First-principles data

Ru (P63/mmc, #194), Ga on Ru's site at the top of the slip by 1/3[1-100] on (0001) | PBEsol on r2SCAN geometries (remark: not checked against measurements; the reference site may not be converged) | segregation energy (on the site nearest the fault plane, negative if bound): -0.599 eV
AlNi (Pm-3m, #221), V on Ni's site at the antiphase boundary on (110), shift vector 1/2[1-11], laterally offset from the ideal fault structure | DFT (r2SCAN) (remark: not checked against measurements) | segregation energy (on the site nearest the fault plane, negative if bound): -0.093 eV
Ag (Fm-3m, #225), Ni on Ag's site at the coherent twin boundary on (111) | PBEsol on r2SCAN geometries (remark: not checked against measurements) | segregation energy (on the site nearest the fault plane, negative if bound): 0.026 eV | segregation energy (on the lowest site near the fault, negative if bound): 0.014 eV
Co/Si-terminated CoSi(100) with one Co atom 0.9 Å below the surface replaced by Sb, Sb displaced from the lattice site after relaxation | BEEF-vdW on rescaled rev-vdW-DF2 geometries (remark: the same calculation in rev-vdW-DF2 missed its lab check on pure metals; reference state: metastable, as a structure with a displaced host atom lies over 1 eV lower) | segregation energy (from the like site 4.3 Å deep, negative if this site is favored): -5.29 eV